Calculated properties

- gaseous AgCl(NCMe), NCMe: acetonitrile: PBE0-D3(BJ) Ag-Cl distance (centre to ligand) 2.270 Å, Ag-N distance (centre to ligand) 2.071 Å, intrinsic atomic orbital charge on the central Ag 0.56 e, Bader charge on the central Ag 0.54 e
- gaseous AgCl(N2)⁻, doublet, in loosely held pieces, anion of: chloro(dinitrogen)silver: ωB97X-D3(BJ) Ag-Cl distance 2.466 Å, shortest Ag-N distance 4.071 Å